With WC, we obtain for a neutral H interstitial in Li2HfF6 (P-31m) (27-atom cell) (remark: doubtful: the cell's symmetry or starting geometry may have kept it from a lower structure) a largest spin moment on one atom of 0.263 μB.